crystal & symmetry & system & theory & remark & CH$_4$ dissociation barrier starting from the gas-phase molecule, with energies and relaxed structures from a machine-learned interatomic potential [eV] & transition-state energy for CH$_4$ dissociation (MLIP energies and geometries) [eV] & dissociative adsorption energy of CH$_4$ with fragments on neighboring sites, relaxed and evaluated with a machine-learned potential [eV] \\
\hline
La23Zr & P63/mcm & (0001) surface & PET-MAD, on structures that it relaxed and DFT didn't & on the La11Zr side of (0001), next to La and Zr & 0.64 & 0.64 & -0.92 \\